DFT (PBE) run on chromium(II,III) fluoride (Cr2F5) (No. 69) finished: ΔH_f = -2.47 eV per atom
r2SCAN meta-GGA run on CrSeI (I41md) finished: ΔH_f = -0.71 eV per atom
r²SCAN+rVV10 run on rubidium tribromide (RbBr3) (No. 123) finished: ΔH_f = -0.99 eV per atom [experiment: RbBr3 (Pnma): formation enthalpy = -100 kcal/mol (298 K)]
r2SCAN meta-GGA run on FeHV (No. 129) finished: ΔH_f = -0.15 eV per atom